formula & symmetry & method & remark & result \\
\hline
Sr3PbO4 & #221 & r²SCAN & - & hole effective mass in the heaviest direction 0.202 m₀; splitting between the top two valence bands at the VBM 2.75 eV \\
sulvanite-type Cu3TaTe4 & - & r2SCAN+rVV10 & - & hole effective mass in the heaviest direction 0.56 m₀; splitting between the top two valence bands at the VBM 0.00 eV; minimum energy separation to the next conduction band for states near the CBM 0.37 eV; smallest energy separation to the next band among states near the valence band maximum 0.00 eV; N_v*K* (electrons) 3.6 \\
GeSiCl & P-3m1 & r2SCAN+rVV10 & - & hole effective mass in the heaviest direction 12.48 m₀; splitting between the top two valence bands at the VBM 0.00 eV; minimum energy separation to the next conduction band for states near the CBM 0.35 eV; smallest energy separation to the next band among states near the valence band maximum 0.00 eV; mean in-plane effective mass of electrons m_e* 0.22 m₀ \\
CaGaSnN3 & #160 & r²SCAN & - & hole effective mass in the heaviest direction 2.41 m₀; splitting between the top two valence bands at the VBM 0.30 eV; minimum direct CB1–CB2 splitting near the CBM 1.72 eV; smallest energy separation to the next band among states near the valence band maximum 0.00 eV; energy separation between the CBM and the opposite-spin conduction band edge 0.00 eV; energy separation between the VBM and the opposite-spin valence band edge 0.00 eV \\
Tl5Se2Cl & P4/ncc & r2SCAN+rVV10 & - & hole effective mass in the heaviest direction 0.37 m₀; splitting between the top two valence bands at the VBM 0.54 eV; minimum energy separation to the next conduction band for states near the CBM 0.12 eV; smallest energy separation to the next band among states near the valence band maximum 0.45 eV; energy separation between the CBM and the opposite-spin conduction band edge 0.00 eV; energy separation between the VBM and the opposite-spin valence band edge 0.00 eV \\
chalcopyrite CuBS2 & - & r2SCAN+rVV10 & - & hole effective mass in the heaviest direction 0.98 m₀; splitting between the top two valence bands at the VBM 0.27 eV; minimum energy separation to the next conduction band for states near the CBM 1.15 eV; smallest energy separation to the next band among states near the valence band maximum 0.23 eV; limited electron DOS mass 0.47 m₀ \\
CaGa2S4 & #66 & r²SCAN & - & hole effective mass in the heaviest direction 1.30 m₀; splitting between the top two valence bands at the VBM 0.00 eV; minimum energy separation to the next conduction band for states near the CBM 0.69 eV; smallest energy separation to the next band among states near the valence band maximum 0.00 eV \\
orthorhombic SiS2 & #72 & r2SCAN+rVV10 & - & hole effective mass in the heaviest direction 7.91 m₀; splitting between the top two valence bands at the VBM 0.98 eV; minimum energy separation to the next conduction band for states near the CBM 0.97 eV; smallest energy separation to the next band among states near the valence band maximum 0.81 eV \\
BaCa2H6 & #189 & r²SCAN & - & hole effective mass in the heaviest direction 5.56 m₀; DOS effective mass m_d* for holes 5.52 m₀; splitting between the top two valence bands at the VBM 0.17 eV; smallest energy separation to the next band among states near the valence band maximum 0.00 eV; average effective mass m* of the heavier charge carrier relative to that of the lighter one 2.27; averaged effective mass of the heavier carrier type (electron or hole) 2.06 m₀ \\
MgZnO2 & #166 & r²SCAN & - & hole effective mass in the heaviest direction 33.857 m₀; splitting between the top two valence bands at the VBM 0.00 eV \\
BaMgTe2 & R-3m & r2SCAN+rVV10 & - & hole effective mass in the heaviest direction 0.73 m₀; splitting between the top two valence bands at the VBM 0.32 eV; minimum energy separation to the next conduction band for states near the CBM 0.74 eV; smallest energy separation to the next band among states near the valence band maximum 0.23 eV \\
Cu2ICl & #164 & r2SCAN+rVV10 & or more & hole effective mass in the heaviest direction 50 m₀ \\
TlAsO4 & #82 & r²SCAN & - & hole effective mass in the heaviest direction 3.87 m₀; splitting between the top two valence bands at the VBM 0.26 eV; minimum direct CB1–CB2 splitting near the CBM 5.00 eV; smallest energy separation to the next band among states near the valence band maximum 0.21 eV \\
Rb2PdS2 & #71 & r2SCAN+rVV10 & - & hole effective mass in the heaviest direction 15.49 m₀; splitting between the top two valence bands at the VBM 0.57 eV; minimum energy separation to the next conduction band for states near the CBM 2.49 eV; smallest energy separation to the next band among states near the valence band maximum 0.51 eV; averaged effective mass of the heavier carrier type (electron or hole) 1.50 m₀ \\
V2OBr4 & #12 & r2SCAN+rVV10 & - & hole effective mass in the heaviest direction 12.39 m₀; splitting between the top two valence bands at the VBM 0.19 eV; minimum energy separation to the next conduction band for states near the CBM 0.01 eV; smallest energy separation to the next band among states near the valence band maximum 0.01 eV \\
HgScGaI6 & P312 & r2SCAN+rVV10 & - & hole effective mass in the heaviest direction 1.32 m₀; splitting between the top two valence bands at the VBM 0.73 eV; minimum energy separation to the next conduction band for states near the CBM 0.84 eV; smallest energy separation to the next band among states near the valence band maximum 0.53 eV; m*_max (electrons and holes, all directions) 1.32 m₀; greater of the density-of-states masses m_de and m_dh 2.32 m₀ \\